Simulation summary

Within PBEsol+SOC, AlCo3Ti2 [P4/mmm] is found to have a N(E) within ~0.2 eV of EF of 0.738 states/eV per atom, a maximum site-projected spin moment of 0.918 μ_B and a maximum absolute site-resolved orbital moment m_orb of 0.030 μ_B.
CdS [P63mc] was studied in r²SCAN, where its mh* (harmonic average over directions) equals 0.354 mₑ. As measured, CdS (phase not stated) has a hole mass of 0.8 m_e (weighted average).
P2Sc2Se3Te3 [Pm] (under 4 GPa) was studied in r²SCAN, where its mean atomic volume equals 23.4 Å³/atom.
Within PBEsol+D3, AgCdGaTe2Se [Cc] (-3% biaxial strain in the (100) plane) (remark: doubtful: the gap is so narrow that the bands may be crossed or inverted) is found to have a calculated energy band gap of 0.11 eV.
Sc3O4Br [P4/mmm] was studied in mTASK (remark: doubtful), where its mh* (harmonic average over directions) equals 0.947 mₑ.
Ta2Co3Ir [R-3m] was studied in PBEsol+SOC, where its net magnetization equals 0.33 Bohr magnetons per atom.
Fe3GeZn2 [R-3m] (magnetic moments in a 120° arrangement) was studied in GGA-PBEsol, where its N(E) within ~0.2 eV of EF equals 1.146 states/eV per atom, its maximum site-projected spin moment equals 1.592 μ_B and its energy relative to the FM-initialized state equals 206.3 meV per Fe atom.
Within MACE-MPA-0 (machine-learned potential), MoNb5 [P-3m1] is found to have a bulk modulus B0 of 197 GPa.
TaS2 [P42/mnm] was studied in LDA (VWN), where its N(E) within ~0.2 eV of EF equals 0.464 states/eV per atom.
zircon-type ytterbium orthoarsenate ([001] axis strained uniaxially by +3%) was studied in HSE06, where its cell length a equals 6.886 Å, its c lattice constant equals 6.408 Å, its mass per unit volume equals 6.819 g/cm3, its mean nearest-neighbour distance equals 1.783 Å, its shortest Yb–X distance (X in the first shell) equals 2.230 Å and its maximum first-shell bond length around ytterbium equals 2.433 Å. Experimentally, unstrained YbAsO4 (zircon, I41/amd) has a = 6.972, c = 6.244 Å.
Within r²SCAN, Mo2PtSe6 [C2/m] is found to have a calculated energy band gap of 0.00 eV.
CoPd2 [Immm] (+1.5% equibiaxial strain in (001)) was studied in GGA-PBEsol, where its N(E) within ~0.2 eV of EF equals 0.968 states/eV per atom, its average band velocity magnitude at EF equals 3.250 10⁵ m/s, its spin polarization near the Fermi level equals -71.69 %, its maximum site-projected spin moment equals 2.031 μ_B, its magnetocrystalline anisotropy energy (positive for an easy axis) equals 0.048 meV per atom and its magneto-crystalline anisotropy energy (MAE) per volume (positive values favour an easy axis) equals 0.564 MJ/m³.
C6H16O14 [P-1] (-1% biaxial strain in the (001) plane) was studied in rVV10, where its electron effective mass m* equals 0.67 mₑ.
Within r²SCAN, Cd6Pb2SSe4Te3 [Fmm2] is found to have a mh* (harmonic average over directions) of 1.418 mₑ.
Within r²SCAN, Hf2RhV3 [R-3m] is found to have an elastic tensor component C33 of 293.3 GPa, an elastic tensor component C44 of 84.66 GPa, a VRH Poisson's ratio of 0.324, a polycrystalline P-wave velocity of 5.169 km s⁻¹, a polycrystalline transverse sound velocity of 2.637 km s⁻¹ and a Debye temperature ΘD from the average sound velocity of 348.2 K.
MnNiGa4 [P4/mmm] (on the lattice of MnNiSi4) was studied in BEEF-vdW, where its calculated energy band gap equals 0.00 eV.
B19 MoRh [Pmma] was studied in GGA-PBEsol, where its mean atomic volume equals 14.3 Å³/atom.
Within GGA-PBEsol, Al5IrTi4 [P4/mmm] (remark: without LO-TO splitting) is found to have a highest optical phonon frequency at Γ of 379 cm⁻¹.
MoSeTe [Cm] (-1.5% biaxial strain in the (100) plane) was studied in LDA, where its mean atomic volume equals 21.8 Å³/atom.
Within GGA-PBEsol, Ag2Cl6NaSc [R3] (remark: doubtful) is found to have an electron effective mass m* of 2.55 mₑ.
Within PET-OMAD-S (machine-learned potential), Cu4Pt3 [R3m] is found to have a bulk modulus B0 of 199 GPa.
F6GeNaTl [F-43m] was studied in r²SCAN+rVV10, where its calculated energy band gap equals 5.67 eV.
Within SevenNet-l3i5 (machine-learned potential), Hf3PO [Cmcm] (remark: without LO-TO splitting) is found to have a highest optical phonon frequency at Γ of 408 cm⁻¹.
CoHg3Ti4 [P4/mmm] was studied in r²SCAN, where its N(E) within ~0.2 eV of EF equals 0.581 states/eV per atom.
Ag2GeSTe2 [Cmc2_1] ([100] axis strained uniaxially by +0.8%) was studied in HSE06, where its onset of the high-absorption region (α ≥ 10/μm) equals 1.391 eV, its spectral reflectance at 589 nm equals 30.62 %, its refractive index at 589 nm equals 3.060, its extinction coefficient at 589 nm equals 1.076, its refractive index at 193 nm equals 1.853 and its extinction coefficient at 193 nm equals 1.857.
Within rev-vdW-DF2, platinum disulphide (PtS2) [P6_3mc] is found to have an elastic tensor component C13 of 23.14 GPa, an elastic tensor component C33 of 35.70 GPa, an elastic tensor component C44 of 15.74 GPa and a VRH Poisson's ratio of 0.256.
Within r²SCAN, ZrNiGa [P63/mmc] is found to have a mass per unit volume of 7.663 g/cm3, a mean nearest-neighbour distance of 2.563 Å, a cell length a of 4.165 Å, a c lattice constant of 6.335 Å and a mean Ni-site bond distance (CN = 3) of 2.405 Å.
CMn8 [Fm-3m] was studied in GGA-PBEsol (remark: doubtful), where its mean atomic volume equals 10.2 Å³/atom.
CrRh2Te4 [C2/m] (-1% equibiaxial strain in (100)) was studied in SevenNet-0 (machine-learned potential), where its mean atomic volume equals 23.4 Å³/atom.
Within BLYP, CoNiPtTa [F-43m] is found to have a N(E) within ~0.2 eV of EF of 0.702 states/eV per atom and an average band velocity magnitude at EF of 2.950 10⁵ m/s.
S4Sn3Te4V [P3m1] was studied in rVV10, where its mean atomic volume equals 27.0 Å³/atom.
4Ha-tantalum(IV) selenide (+3% equibiaxial strain in (0001)) was studied in r²SCAN+D3(BJ), where its cell length a equals 3.555 Å, its c lattice constant equals 25.39 Å, its mass per unit volume equals 8.102 g/cm3, its mean nearest-neighbour distance equals 2.619 Å, its shortest Se–X distance (X in the first shell) equals 2.617 Å and its maximum first-shell bond length around selenium equals 2.622 Å. When unstrained TaSe2 (4Ha, P-6m2) is measured, a = 3.436 Å and the density is 8.665 g/cm³.